Calculated properties

HSE06-D3(BJ)//r²SCAN+rVV10 run on diamond(001)-2×1 with the rest of the surface covered by H, reaction H(g) + F* → HF(g) (abstraction by a radical) at a surface C atom, H bonded to a neighbouring C, A = 1.01 nm² per cell (remark: r2SCAN+rVV10 missed its lab check on barriers) finished: activation energy with respect to the adsorbed reactant = 1.09 eV, ΔETS with reactants at infinite separation as reference = 1.07 eV, reverse activation energy from the adsorbed products = 2.22 eV, overall energy barrier including desorption (largest rise from any state to a later one) = 1.09 eV